Q: What does r²SCAN+D3(BJ)-ATM+SOC give for the (001) surface of Sc6Ru5Ge [Immm] (13.5 Å film) (remark: doubtful: it includes the strain energy of another functional's geometry)?
A: The E_surf is 2.4 J/m^2.

Task: estimate the PET-MAD-S 1.6 (machine-learned potential) result for the (001) facet of RbAuBr4 (rubidium tetrabromoaurate) [#14] (t_film = 17.5 Å).
Answer: E_surf 0.1 J/m^2

Task: estimate the DFT-LDA result for the MgPb3S2Se2 (10-10) surface [#166] (t_film = 3.6 Å) (remark: doubtful: it includes the strain energy of another functional's geometry).
Answer: E_surf 0.6 J/m^2

Task: estimate the vdW-DF-cx result for the Hf2ZrN2 (11-20) surface [#160] (t_film = 8.0 Å) (remark: doubtful: it includes the strain energy of another functional's geometry).
Answer: E_surf 2.7 J/m^2